| Formula | Case | Method | Remark | Initial-state As 3d binding-energy shift from the perfect crystal (mean over 3 atoms 2.9 Å from the defect's centre, the lower in value of 2 sorts there) [eV] | Initial-state As 3d binding-energy shift from the perfect crystal (mean over 3 atoms 2.9 Å from the defect's centre, the higher in value of 2 sorts there) [eV] | Initial-state As 3d binding-energy shift from the perfect crystal (one atom 4.6 Å from the defect's centre) [eV] |
|---|---|---|---|---|---|---|
| GaAs (gallium monoarsenide) | hydrogen in an interstitial position (H_i), q = -1 | r2SCAN | such values missed their lab check; one k-point can split like atoms by about 0.3 eV | -0.39 | -0.23 | -0.64 |